DFT results

ωB97M-V/SMD//B3LYP-D4 predicts that the second intermediate in the aqueous cleavage of the Si-N bond of Si(NHSiH3)2F-NHSiH3 (a cluster model of silicon nitride) by OH⁻ with N(CH3)4⁺ (3 further explicit waters, etchant at 1 mol/L, its parts already together, associative path; at this point: adduct) has a Si(central)–N(leaving) Wiberg index of 0.45, an intrinsic atomic orbital partial charge on the central silicon atom of 1.78 e, an IAO partial charge of the leaving nitrogen atom of -0.96 e and a Wiberg bond index of the newly formed Si–O bond of 0.67.

r2SCAN predicts that Ru interstitial in a-Al2SiO5 (charge 0, mean over cells) (remark: not checked against measurements; a learned potential made the glass; an electronic state is unsure) has a barrier for 10 Å migration out of its deepest site of 2.94 eV.

rev-vdW-DF2 predicts that the MoI4 adsorbate on a Mo/Si-terminated (110) slab of tetragonal MoSi2 (remark: this method missed its lab check) has an Ead (negative = bound) of -6.08 eV and a formation energy E_f with respect to solid molybdenum and gaseous HI and H2 of -7.02 eV.

rev-vdW-DF2 predicts that CHCHN* on Si-terminated NiSi2(111) has a net QTAIM charge on the adsorbate of -1.78 e, a ΔΦ upon adsorption (1 adsorbate per 1.15 nm²) of -0.13 eV and a highest adsorbate normal-mode frequency (harmonic approximation) of 3077 1/cm.